DFT results

Calculations on RuF5 adsorbed on Ru/Si-terminated CsCl-type RuSi(110) precovered with 14.4 Si per nm² (0.97 nm² cell) with rev-vdW-DF2 (remark: an adsorbed state may be short-lived; it may split as it lands) yield a minimum adsorbate–surface Ru–Si distance of 2.40 Å, a minimum adsorbate–surface F–Si distance of 1.75 Å and a r$_{max}$(Ru–F), adsorbate-internal bonds of 2.17 Å.